scalar-relativistic r2SCAN predicts that a pair of neutral Kr and Os atoms in vacuum (screened-to-unscreened ratio of the internuclear potential, for the lowest state found) (remark: not checked against measurements; lacks spin-orbit coupling, which matters here) has a screening function (1.1 Å apart) of 0.00398, a screening function (1.2 Å apart) of 0.00279, a screening function (1.3 Å apart) of 0.00196, a screening function (1.4 Å apart) of 0.00138, a screening function (1.5 Å apart) of 0.000970 and a screening function (1.6 Å apart) of 0.000685.
scalar-relativistic r2SCAN gives a pair of neutral Se and Zr atoms in vacuum (screened-to-unscreened ratio of the internuclear potential, for the lowest state found) (remark: not checked against measurements) a screening function (0.3 Å apart) of 0.132, a screening function (0.35 Å apart) of 0.104, a screening function (0.4 Å apart) of 0.0821, a screening function (0.45 Å apart) of 0.0666, a screening function (0.5 Å apart) of 0.0548 and a screening function (0.6 Å apart) of 0.0349.
scalar-relativistic r2SCAN gives a pair of neutral Ar and Mn atoms in vacuum (screened-to-unscreened ratio of the internuclear potential, for the lowest state found) (remark: not checked against measurements) a screening function (0.2 Å apart) of 0.266, a screening function (0.25 Å apart) of 0.209, a screening function (0.3 Å apart) of 0.164, a screening function (0.35 Å apart) of 0.130, a screening function (0.4 Å apart) of 0.103 and a screening function (0.45 Å apart) of 0.0835.
scalar-relativistic r2SCAN gives a pair of neutral Li and As atoms in vacuum (screened-to-unscreened ratio of the internuclear potential, for the lowest state found) (remark: not checked against measurements) a screening function (0.8 Å apart) of 0.0279, a screening function (0.9 Å apart) of 0.0201, a screening function (1 Å apart) of 0.0149, a screening function (1.1 Å apart) of 0.0113, a screening function (1.2 Å apart) of 0.00868 and a screening function (1.3 Å apart) of 0.00670.